DFT results

With harmonic transition-state theory on RPBE//rev-vdW-DF2, we obtain for the C₂H₅* → CH₃CH* + H* step on the (001) face of Al/Cu-terminated η2-CuAl, indexed with b < c < a a log10 of the forward rate constant in s⁻¹ at 200 °C of -5.0, a log10 of the forward rate constant in s⁻¹ at 300 °C of -1.9, a log10 of the forward rate constant in s⁻¹ at 400 °C of 0.2 and a common logarithm of the rate constant of the back reaction in s⁻¹ per site, at 300 °C and unit coverages of 3.2.
With harmonic transition-state theory on r²SCAN+rVV10//rev-vdW-DF2, we obtain for the reaction Co(tmeda)(C2H5)Cl* → Co(tmeda)(C2H4)Cl* + H* on Co(0001) (tmeda: tetramethylethylenediamine) (remark: the same calculation in rev-vdW-DF2 missed its lab check on barriers; the barrier may be far too high, as the path may not begin at the reactant's lowest pose; further bonds break past the saddle) a log10 of the forward rate constant in s⁻¹ at 200 °C of -6.7, a log10 of the forward rate constant in s⁻¹ at 300 °C of -3.4 and a log10 of the forward rate constant in s⁻¹ at 400 °C of -1.2.
With harmonic transition-state theory on r²SCAN+rVV10//rev-vdW-DF2, we obtain for Al(CH₃)₃F_ads + PtF₅_ads → Al(CH₃)₂F_ads + Pt(CH₃)F₅_ads over Pt(111) (remark: the same calculation in rev-vdW-DF2 missed its lab check on barriers; a bond is so stretched that an adsorbate may be little more than its pieces; a lower minimum lies just before the saddle; only an estimate, as no saddle converged) a log10 of the forward rate constant in site⁻¹ s⁻¹ at 200 °C and unit coverages of -0.3, a log10 of the forward rate constant in site⁻¹ s⁻¹ at 300 °C and unit coverages of 1.9 and a log10 of the forward rate constant in site⁻¹ s⁻¹ at 400 °C and unit coverages of 3.5.
With harmonic transition-state theory on rev-vdW-DF2, we obtain for the reaction SiH4* + Cl* → SiH3* + HCl* on Ru/Si-terminated CsCl-type RuSi(110) precovered with 7.2 Cl per nm² (surface cell area 0.97 nm²) (remark: this method missed its lab check on clean surfaces' barriers; the surface itself rearranges; the layer rearranges into a higher form than its reference, and a lower one may exist) a log10 of the forward rate constant in site⁻¹ s⁻¹ at 200 °C and unit coverages of 5.8, a log10 of the forward rate constant in site⁻¹ s⁻¹ at 300 °C and unit coverages of 7.1 and a log10 of the forward rate constant in site⁻¹ s⁻¹ at 400 °C and unit coverages of 8.0.
With harmonic transition-state theory on r²SCAN+rVV10//rev-vdW-DF2, we obtain for the reaction MoH2Cp2* → MoH2(cyclo[CCHCHCHCH])(Cp)* + H* on Si-terminated tetragonal MoSi2(112) precovered with 3.0 (Cp) per nm² (surface cell area 1.65 nm²) (remark: the same calculation in rev-vdW-DF2 missed its lab check on clean surfaces' barriers; the search may have missed a lower arrangement of the layer; may be too fast, as any rise to the separated fragments isn't counted) a log10 of the forward rate constant in s⁻¹ at 200 °C of 0.0, a log10 of the forward rate constant in s⁻¹ at 300 °C of 2.2, a log10 of the forward rate constant in s⁻¹ at 400 °C of 3.7 and a base-10 logarithm of the reaction probability per incident gas molecule at 300 °C, if not blocked by the layer of -7.0.
Calculations on the reaction CH2CHCHO* → CH2CHCO* + H* on Ni(111) with harmonic transition-state theory on optB88-vdW//rev-vdW-DF2 (remark: the same calculation in rev-vdW-DF2 missed its lab check on barriers) yield a log10 of the forward rate constant in s⁻¹ at 200 °C of 8.0, a log10 of the forward rate constant in s⁻¹ at 300 °C of 8.9, a log10 of the forward rate constant in s⁻¹ at 400 °C of 9.6, a common logarithm of the rate constant of the back reaction in s⁻¹ per site, at 300 °C and unit coverages of 8.4 and a log10 of the probability of reaction per surface impingement from the gas at 300 °C of 0.0.
With harmonic transition-state theory on rev-vdW-DF2, we obtain for the elementary step Rh(cod)(ads) → Rh(cyclo[CCH₂CH₂CHCHCH₂CH₂CH])(ads) + H(ads) on Rh(100) (cod: 1,5-cyclooctadiene) (remark: this method missed its lab check on barriers) a log10 of the forward rate constant in s⁻¹ at 200 °C of 10.0, a log10 of the forward rate constant in s⁻¹ at 300 °C of 10.3, a log10 of the forward rate constant in s⁻¹ at 400 °C of 10.5 and a common logarithm of the rate constant of the back reaction in s⁻¹ per site, at 300 °C and unit coverages of 7.6.
With harmonic transition-state theory on r²SCAN+rVV10//rev-vdW-DF2, we obtain for the dissociation of adsorbed Al(CH₃)₂Cl into adsorbed Al(CH₃)Cl and CH₃ on the Al/Co-terminated CoAl(110) surface bearing 6.6 Cl atoms per nm² (surface cell area 0.91 nm²) (remark: the same calculation in rev-vdW-DF2 missed its lab check on clean surfaces' barriers; the energy of spin polarization is rev-vdW-DF2's; an adsorbed state may be short-lived; the program warned about an electronic state; the layer rearranges into a higher form than its reference, and a lower one may exist; the slab's lower magnetic state isn't used; may be too fast, as any rise to the separated fragments isn't counted) a log10 of the forward rate constant in s⁻¹ at 200 °C of 8.4, a log10 of the forward rate constant in s⁻¹ at 300 °C of 9.0 and a log10 of the forward rate constant in s⁻¹ at 400 °C of 9.5.
With harmonic transition-state theory on rev-vdW-DF2, we obtain for the dissociation of adsorbed AlH₂F into adsorbed AlHF and H on the Al/Ru-terminated RuAl(110) surface (remark: this method missed its lab check on barriers) a log10 of the forward rate constant in s⁻¹ at 200 °C of 12.4, a log10 of the forward rate constant in s⁻¹ at 300 °C of 12.5, a log10 of the forward rate constant in s⁻¹ at 400 °C of 12.6 and a log10 of the probability of reaction per surface impingement from the gas at 300 °C of 0.0.
Calculations on the reaction AlH3(N(CH3)3)* → AlH3* + N(CH3)3* on Al/Ni-terminated NiAl(110) precovered with 0.6 iPr-amd per nm² (1.64 nm² cell, iPr-amd: N,N'-diisopropylacetamidinate) with harmonic transition-state theory on rev-vdW-DF2 (remark: this method missed its lab check on clean surfaces' barriers; only an estimate, as no saddle converged; may be too fast, as any rise to the separated fragments isn't counted) yield a log10 of the forward rate constant in s⁻¹ at 200 °C of 6.1, a log10 of the forward rate constant in s⁻¹ at 300 °C of 7.3, a log10 of the forward rate constant in s⁻¹ at 400 °C of 8.1 and a base-10 logarithm of the reaction probability per incident gas molecule at 300 °C, if not blocked by the layer of 0.0.
Calculations on the reaction SiCl* → Cl* + Si* on Si-terminated TaSi2(10-12) precovered with 11.8 Si per nm² (surface cell area 1.53 nm²) with harmonic transition-state theory on RPBE//rev-vdW-DF2 (remark: the surface itself rearranges; the layer rearranges into a higher form than its reference, and a lower one may exist) yield a log10 of the forward rate constant in s⁻¹ at 200 °C of 2.9, a log10 of the forward rate constant in s⁻¹ at 300 °C of 4.6, a log10 of the forward rate constant in s⁻¹ at 400 °C of 5.8 and a common logarithm of the rate constant of the back reaction in s⁻¹ per site, at 300 °C and unit coverages of 2.7.
Calculations on the reaction Ni(CH3N(CH3)CH2C(CH3)O)* → Ni* + CH3N(CH3)CH2C(CH3)O* on Ni/Si-terminated NiSi(010) (axes b < a < c) with harmonic transition-state theory on RPBE//rev-vdW-DF2 (remark: the barrier may be too low, as DFT didn't follow the whole path) yield a log10 of the forward rate constant in s⁻¹ at 200 °C of 6.3, a log10 of the forward rate constant in s⁻¹ at 300 °C of 7.4, a log10 of the forward rate constant in s⁻¹ at 400 °C of 8.2 and a common logarithm of the rate constant of the back reaction in s⁻¹ per site, at 300 °C and unit coverages of 6.2.
Calculations on the reaction PtCl2(CO)2* → PtCl2(CO)* + CO* on Si-terminated PtSi(011) (axes b < a < c) precovered with 2.5 H per nm² (surface cell area 1.58 nm²) with harmonic transition-state theory on rev-vdW-DF2 (remark: this method missed its lab check on clean surfaces' barriers; a pose with a barely broken bond is lower; an adsorbed state may be short-lived; it may split as it lands; a lower path, on which other bonds change too, may exist; may be too fast, as any rise to the separated fragments isn't counted) yield a log10 of the forward rate constant in s⁻¹ at 200 °C of 9.7, a log10 of the forward rate constant in s⁻¹ at 300 °C of 10.4 and a log10 of the forward rate constant in s⁻¹ at 400 °C of 10.9.
Calculations on CHCHNH₂* → CHCHNH* + H* on the Al-terminated Ni₂Al₃(101̄1) surface with harmonic transition-state theory on RPBE//rev-vdW-DF2 yield a log10 of the forward rate constant in s⁻¹ at 200 °C of 6.7, a log10 of the forward rate constant in s⁻¹ at 300 °C of 7.9, a log10 of the forward rate constant in s⁻¹ at 400 °C of 8.9 and a common logarithm of the rate constant of the back reaction in s⁻¹ per site, at 300 °C and unit coverages of -0.9.
Calculations on the reaction Ir(Cp)* → Ir* + (Cp)* on Ir(111) precovered with 3.9 N per nm² (surface cell area 1.03 nm²) with harmonic transition-state theory on RPBE//rev-vdW-DF2 (remark: DFT didn't follow the whole path) yield a log10 of the forward rate constant in s⁻¹ at 200 °C of -12.8, a log10 of the forward rate constant in s⁻¹ at 300 °C of -8.6, a log10 of the forward rate constant in s⁻¹ at 400 °C of -5.6 and a common logarithm of the rate constant of the back reaction in s⁻¹ per site, at 300 °C and unit coverages of 8.5.
Calculations on the reaction Ru(Me-amd)2(CO)2* → Ru(Me-amd)(CO)2* + Me-amd* on Ru(0001) precovered with 5.0 H per nm² (1.59 nm² cell, Me-amd: N,N'-dimethylacetamidinate) with harmonic transition-state theory on r²SCAN+rVV10//rev-vdW-DF2 (remark: the same calculation in rev-vdW-DF2 missed its lab check on clean surfaces' barriers; the search may have missed a lower arrangement of the layer; may be too fast, as any rise to the separated fragments isn't counted) yield a log10 of the forward rate constant in s⁻¹ at 200 °C of 9.5, a log10 of the forward rate constant in s⁻¹ at 300 °C of 10.2 and a log10 of the forward rate constant in s⁻¹ at 400 °C of 10.8.
Calculations on the dissociation of adsorbed SiI₃CH₃ into adsorbed SiI₂CH₃ and I on the Si/Ti-terminated Ti₅Si₃(0001) surface with harmonic transition-state theory on r²SCAN+rVV10//rev-vdW-DF2 (remark: the same calculation in rev-vdW-DF2 missed its lab check on barriers; run without spin, with rev-vdW-DF2's change with spin added; the program warned about an electronic state; it probably has a faster way to split; DFT didn't follow the whole path) yield a log10 of the forward rate constant in s⁻¹ at 200 °C of 10.4, a log10 of the forward rate constant in s⁻¹ at 300 °C of 10.8, a log10 of the forward rate constant in s⁻¹ at 400 °C of 11.0, a common logarithm of the rate constant of the back reaction in s⁻¹ per site, at 300 °C and unit coverages of -20.2 and a log10 of the probability of reaction per surface impingement from the gas at 300 °C of 0.0.
With harmonic transition-state theory on rev-vdW-DF2, we obtain for the surface reaction Al(CH₃)₂Cl* + ZrI₄* → Al(CH₃)₂ClI* + ZrI₃* on Al-terminated D0_23-ZrAl₃(110) (remark: this method missed its lab check on barriers; only an estimate, as no saddle converged) a log10 of the forward rate constant in site⁻¹ s⁻¹ at 200 °C and unit coverages of 2.1, a log10 of the forward rate constant in site⁻¹ s⁻¹ at 300 °C and unit coverages of 4.1, a log10 of the forward rate constant in site⁻¹ s⁻¹ at 400 °C and unit coverages of 5.5 and a common logarithm of the rate constant of the back reaction in s⁻¹ per site, at 300 °C and unit coverages of 8.6.
Calculations on the surface reaction N(CH₃)₂_ad → CH₃NCH₂_ad + H_ad on Al-terminated Al₃Ti(110) in the presence of 11.4 coadsorbed C per nm² (surface cell area 1.4 nm²) with harmonic transition-state theory on r²SCAN+rVV10//rev-vdW-DF2 (remark: the same calculation in rev-vdW-DF2 missed its lab check on clean surfaces' barriers; the surface itself rearranges; an adsorbed state may be short-lived; the barrier may be too high, as the path starts above the reactants' lowest state; may include a further rebuilding of the surface) yield a log10 of the forward rate constant in s⁻¹ at 200 °C of 0.6, a log10 of the forward rate constant in s⁻¹ at 300 °C of 2.9 and a log10 of the forward rate constant in s⁻¹ at 400 °C of 4.5.
Calculations on the step SiH₃N(CH₃)₂* → SiH₂N(CH₃)₂* + H* on Cp-precovered CoSi(100) (Co/Si termination, 1.9 Cp nm⁻²) (surface cell area 1.56 nm²) with harmonic transition-state theory on RPBE//rev-vdW-DF2 (remark: it may split as it lands; may be too fast, as any rise to the separated fragments isn't counted) yield a log10 of the forward rate constant in s⁻¹ at 200 °C of 13.0, a log10 of the forward rate constant in s⁻¹ at 300 °C of 13.0 and a log10 of the forward rate constant in s⁻¹ at 400 °C of 13.1.
With harmonic transition-state theory on optB88-vdW//rev-vdW-DF2, we obtain for the reaction HCl* → Cl* + H* on Si-terminated NbSi2(10-12) precovered with 13.7 F per nm² (1.53 nm² cell) (remark: the same calculation in rev-vdW-DF2 missed its lab check on clean surfaces' barriers; the surface itself rearranges; the layer rearranges into a higher form than its reference, and a lower one may exist; may include a further rebuilding of the surface) a log10 of the forward rate constant in s⁻¹ at 200 °C of 7.6, a log10 of the forward rate constant in s⁻¹ at 300 °C of 8.1, a log10 of the forward rate constant in s⁻¹ at 400 °C of 8.5 and a common logarithm of the rate constant of the back reaction in s⁻¹ per site, at 300 °C and unit coverages of 2.0.
Calculations on the surface step Al(C₂H₅)I₂* → AlI₂* + C₂H₅* on aluminum/copper-terminated θ-CuAl₂(101) with harmonic transition-state theory on RPBE//rev-vdW-DF2 yield a log10 of the forward rate constant in s⁻¹ at 200 °C of 3.9, a log10 of the forward rate constant in s⁻¹ at 300 °C of 5.3, a log10 of the forward rate constant in s⁻¹ at 400 °C of 6.2, a common logarithm of the rate constant of the back reaction in s⁻¹ per site, at 300 °C and unit coverages of 7.1 and a log10 of the probability of reaction per surface impingement from the gas at 300 °C of -6.0.
Calculations on the reaction Hf(HN(CH3)2)(N(CH3)2)2CpN* → Hf(N(CH3)2)2CpN* + HN(CH3)2* on Hf/N-terminated HfN(100) with harmonic transition-state theory on optB88-vdW//rev-vdW-DF2 (remark: the same calculation in rev-vdW-DF2 missed its lab check on barriers; the barrier may be far too high, as the path may not begin at the reactant's lowest pose) yield a log10 of the forward rate constant in s⁻¹ at 200 °C of 3.8, a log10 of the forward rate constant in s⁻¹ at 300 °C of 5.7, a log10 of the forward rate constant in s⁻¹ at 400 °C of 7.1 and a common logarithm of the rate constant of the back reaction in s⁻¹ per site, at 300 °C and unit coverages of 2.6.
Calculations on the reaction SiHI* → SiI* + H* on Si/Ti-terminated C54-TiSi2(131) (axes a < b < c) with harmonic transition-state theory on optB88-vdW//rev-vdW-DF2 (remark: the same calculation in rev-vdW-DF2 missed its lab check on barriers) yield a log10 of the forward rate constant in s⁻¹ at 200 °C of 9.4, a log10 of the forward rate constant in s⁻¹ at 300 °C of 10.1, a log10 of the forward rate constant in s⁻¹ at 400 °C of 10.6 and a common logarithm of the rate constant of the back reaction in s⁻¹ per site, at 300 °C and unit coverages of 9.5.